First-principles data

## La5Ta2O12 [C2/m]
r²SCAN results
net moment per magnetic atom from an unconstrained noncollinear calculation: 0.00 μ_B

## BaFeN2 [Cmce]
r²SCAN results
net moment per magnetic atom from an unconstrained noncollinear calculation: 0.00 μ_B

## CaMn8O16 [Pc]
r2SCAN+U results
net moment per magnetic atom from an unconstrained noncollinear calculation: 0.00 μ_B

## 3R-CuCrO2
r2SCAN+U results
net moment per magnetic atom from an unconstrained noncollinear calculation: 0.00 μ_B

## CaMnFe4O8 [F-43m]
r2SCAN+U results
net moment per magnetic atom from an unconstrained noncollinear calculation: 3.00 μ_B

## ZnWO3 [C2/c]
r2SCAN+U results
net moment per magnetic atom from an unconstrained noncollinear calculation: 0.00 μ_B

## Mn2MoO6 [Cm]
r2SCAN+U results
net moment per magnetic atom from an unconstrained noncollinear calculation: 4.00 μ_B

## InIr2O6 [P2_1/m]
r²SCAN results
net moment per magnetic atom from an unconstrained noncollinear calculation: 0.00 μ_B

## K4Sr4PtTi3Ru4O24 [P-43m]
r²SCAN results
net moment per magnetic atom from an unconstrained noncollinear calculation: 1.50 μ_B

## spinel CoFe2O4 [Fd-3m]
r2SCAN+U results
net moment per magnetic atom from an unconstrained noncollinear calculation: 2.33 μ_B